1. orthorhombic LaTiO3, neutral oxygen vacancy (V_{O}), 4c site (0.49, 0.25, 0.58), under O-rich conditions: r2SCAN+U ΔM_net 0.0 μB
2. Zr2MnPd (space group P4/mmm, tetragonal), neutral manganese vacancy (V_{Mn}), Mn-rich: r²SCAN ΔM_net -0.9 μB
3. Ba3MgSi2O8 (space group P-3, trigonal), neutral magnesium vacancy (V_{Mg}), Mg-rich growth, Wyckoff site 1b at x = 0, y = 0, z = 0.5: r²SCAN ΔM_net 0.0 μB
4. MnAlF5 (space group Cmcm), neutral F vacancy, site 8f at 0 0.17 0.12, F-rich: r2SCAN+U ΔM_net 1 μB